Computed values

MgHgSn2P4 [I-4] by r2SCAN (remark: doubtful: two programs disagree under PBEsol) => hole mass (harmonic mean over directions) 0.239 m_e
α-selenium(IV) oxide, +0.75% shear strain between [110] and [001] by rVV10 (remark: without LO-TO splitting) => top optical phonon 867 cm-1